First-principles data

When a polar o-phase (Pca21) HfO2 (111) film with 5 layers of metal ions and vacuum on both sides (P along c, adsorption of 1 NH2⁻ on the P+ surface and 1 H⁺ on the P− surface per 45 Å²) is calculated with r²SCAN+rVV10 (remark: not checked against measurements), the relaxation of the metal-layer spacing d_1,2 compared with the bulk crystal (first layer on the positive side of the polarization) is 0.6 %, the relaxation of the metal-layer spacing d_2,3 compared with the bulk crystal (first layer on the positive side of the polarization) is -0.2 %, the relaxation of the metal-layer spacing d_3,4 compared with the bulk crystal (first layer on the positive side of the polarization) is 0.1 % and the relaxation of the metal-layer spacing d_4,5 compared with the bulk crystal (first layer on the positive side of the polarization) is -0.4 %.
When a polar o-phase (Pca21) Hf0.5Zr0.5O2 (001) film with 3 layers of metal ions and vacuum on both sides (polar axis: c, ordering: alternate Hf/Zr planes, positive face: F⁻ added, negative face: O → F, count on each face: 1 per 26 Å² cell) is calculated with r²SCAN+rVV10 (remark: not checked against measurements), the relaxation of the metal-layer spacing d_1,2 compared with the bulk crystal (first layer on the positive side of the polarization) is -4.8 % and the relaxation of the metal-layer spacing d_2,3 compared with the bulk crystal (first layer on the positive side of the polarization) is -2.0 %.
When a polar o-phase (Pca21) ZrO2 (101) film with 12 layers of metal ions and vacuum on both sides (polar c axis, 37 Å² surface cell with 3 H2O adsorbed per face and 1 H⁺ moved from the P+ face to the P− face) is calculated with r²SCAN+rVV10 (remark: not checked against measurements), the relaxation of the metal-layer spacing d_1,2 compared with the bulk crystal (first layer on the positive side of the polarization) is -9.6 %, the relaxation of the metal-layer spacing d_2,3 compared with the bulk crystal (first layer on the positive side of the polarization) is 4.5 %, the relaxation of the metal-layer spacing d_3,4 compared with the bulk crystal (first layer on the positive side of the polarization) is -2.1 %, the relaxation of the metal-layer spacing d_4,5 compared with the bulk crystal (first layer on the positive side of the polarization) is 0.3 %, the relaxation of the metal-layer spacing d_5,6 compared with the bulk crystal (first layer on the positive side of the polarization) is -0.2 % and the relaxation of the metal-layer spacing d_6,7 compared with the bulk crystal (first layer on the positive side of the polarization) is -0.1 %.